| Formula | Symmetry | Case | Theory | Remark | Defect formation energy [eV] |
|---|---|---|---|---|---|
| orthorhombic silicon dioxide (SiO2) | No. 33 | neutral vacant O site (site 1 of 2), supercell of 24 atoms, under oxygen-rich conditions | PBE+D3 | doubtful: it includes the strain energy of another functional's geometry | 5.10 |